Computed values

amorphous oxide of In and Zn in the atomic ratio 1:3, O atom (bonded to 1 In and 3 Zn; 2.49 Å from the defect) at interstitial H (charge -1; as H on metal; nearest metals Zn at 1.6 Å, Zn at 1.8 Å, Zn at 1.8 Å, Zn at 2.5 Å and Zn at 3.3 Å) | r2SCAN (remark: such values missed their lab check; a learned potential made the glass; usually not the lowest form at this charge) | quadrupole coupling C_Q of ¹⁷O: -3.29 MHz | field-gradient asymmetry η: 0.59
second transition state for Ti–O bond cleavage in Ti(OH)3-OTi(OH)3 (TiO2 cluster model) by HCl in aqueous solution, 3 further explicit waters, etchant at 1 mol/L, its parts already together, a path on which the metal first binds the new group; at this point: H transfer | B3LYP-D4/C-PCM | Ti-O distance (bond to the leaving group): 2.022 Å | magnitude of the imaginary frequency: 799 cm-1
β-Si3N4(0001) with no adsorbed species, band of the torsion of CH3 bonded to C (mixed with the torsion of CH3 bonded to N; one mode per cell) at the reacting site after the step Hf(NEtMe)4 → Hf(NEtMe)3* + NEtMe*, 1.5 nm² surface cell | rev-vdW-DF2 (remark: such values missed their lab check in r2SCAN+rVV10; the product may have lower forms; less sure, as it couples to atoms that were held) | harmonic wavenumber: 296 cm-1
Mn adatom on free-standing monovacancy graphene (one C atom missing) | r2SCAN+rVV10 (remark: not checked against measurements; leaving the opening costs more) | barrier to pass through the sheet from where it lands: 2.81 eV